YCoO3 (space group P21/m) by r2SCAN+U => atomic volume 11.4 Å3/atom
Mg8In11Sn8As27 (space group I-4m2) by r2SCAN+rVV10 => magnetic moment 0.00 μB/atom
rhombohedral Mo7Mg3O24 (space group R3) by r2SCAN+U => ρ_calc 3.03 g/cm³, energy above the convex hull of competing phases 38 meV/atom
LiNiVO4 (space group Pnma) by r2SCAN+U => shear modulus μ 54 GPa, E-modulus 137 GPa